| Compound | Symmetry | System | Theory | Remark | Result |
|---|---|---|---|---|---|
| Au2PTe3I2 | Pm, no. 6 | - | GGA-PBE | - | density of states within about 0.4 eV of the Fermi level 0.339 states/eV per atom |
| B1 HfN | - | neutral Hf vacancy defect, 32-atom simulation cell, N-rich chemical potentials | r²SCAN | doubtful: it includes the strain energy of another functional's geometry | defect formation energy -2.18 eV |
| tungsten iridium oxide (WIr3O8) | P2/m, no. 10 | - | GGA-PBE | - | density 11.01 g/cm³; mean distance to the nearest neighbour 1.982 Å; lattice constant a 4.624 Å; lattice constant b 3.124 Å; lattice constant c 9.282 Å; β of the conventional cell 90.81 ° |
| Cu-Sn compound Cu3Sn | P63/mmc, no. 194 | (0001) slab, 10.8 Å thick layer | GGA-PBE | - | surface energy 0.92 J/m2 |
| aluminum gallium arsenide (AlGaAs2) | P4/mmm, no. 123 | substitutional Zn impurity at the Al site, 1/8 substitution | PBE+D3(BJ) | - | density of states within about 0.4 eV of the Fermi level 0.496 states/eV per atom |
| gallium aluminum nitride (GaAl3N4) | Cm, no. 8 | - | MACE-MPA-0 (machine-learned potential) | - | energy of formation -1.23 eV/atom |
| MoGeSi | I4mm | (110) surface, 4.6 Å film | r²SCAN | - | surface energy 1.96 J/m2 |
| B20 RhGe | P213 | (001) surface, 9.7 Å film | r²SCAN | - | work function 4.56 eV |
| titanium silver sulfide (Ti3AgS3) | P63/mmc, no. 194 | - | LDA | - | lattice constant a 8.010 Å; lattice constant c 4.470 Å; density 4.648 g/cm³; mean distance to the nearest neighbour 2.422 Å; shortest distance between two atoms 2.367 Å |
| hafnium zirconium nitride (HfZr2N3) | I4/mmm, no. 139 | - | GGA-PBEsol | - | bulk modulus 276 GPa |
| InGa2AlP3Sb | Pm, no. 6 | - | MACE-MPA-0+D3(BJ) (machine-learned potential) | - | bulk modulus 72 GPa |
| Cd5Se2Te3 | R3m, no. 160 | substitutional P impurity at the Se site (site 2 of 2), doped with 16.7% phosphorus | GGA-PBE | doubtful | net spin moment of the cell 0.169 μB; largest spin moment on one atom 0.018 μB |
| CdZnSSe | P3m1, no. 156 | substitutional Br impurity at the Se site, 1/9 substitution | PBEsol+D3(BJ) | doubtful: it includes the strain energy of another functional's geometry | substitution energy 0.47 eV |
| hexagonal Na3P | P63/mmc | (0001) surface, 4.4 Å film | HSE03 | - | computed band gap 0.79 eV |
| (100)-oriented orthorhombic ZnSiN2 surface | Pna21, no. 33 | 10.5 Å thick layer | GGA-PBE | - | electron affinity 3.32 eV |
| (001)-oriented RuNiGeSi surface | P21, no. 4 | 9.4 Å thick layer | GGA-PBE | - | work function 4.50 eV |